Mg2VO3 [P-3m1] / r2SCAN+U / calculated density: 4.28 g/cm^3 / E_hull (compound itself excluded from the hull): -1 meV atom⁻¹
Na2BSO4F3 [P-1] / r2SCAN / calculated density: 2.69 g/cm^3 / E_hull (compound itself excluded from the hull): -15 meV atom⁻¹ / atomization energy per atom: 4.73 eV/atom
Ni4AlGe3 [R3] / r2SCAN / calculated density: 8.02 g/cm^3 / E_hull (compound itself excluded from the hull): 118 meV atom⁻¹ / atomization energy per atom: 4.48 eV/atom / density of states at the Fermi level: 0.41 per eV per atom
ScTe [Fm-3m] / r2SCAN / calculated density: 5.61 g/cm^3 / E_hull (compound itself excluded from the hull): 77 meV atom⁻¹ / density of states at the Fermi level: 0.74 per eV per atom [experiment: ScTe (hexagonal, P63/mmc): density = 5.65 g/cm³ (298 K)]